compound; symmetry; theory; remark; intrinsic S_cc(300 K) [uV/K]; intrinsic S_cc(600 K) [uV/K]; intrinsic S_cc(900 K) [uV/K]
AgSnSbS4; Imma; r2SCAN + spin-orbit coupling; The undoped crystal's own electrons and holes change the coefficient by 10 μV/K or more up to 10²⁰ per cm³ at 300 K, up to 10²⁰ at 600 K and up to 10²¹ at 900 K, and the second set's often at heavier doping and lower temperature too. Those values, of which some even have their sign reversed, hang on the gap, and on giving electrons and holes the same relaxation time. r2SCAN usually makes a gap too narrow. HSE06 gives these bands a gap of 0.43 eV; 38; -26; -46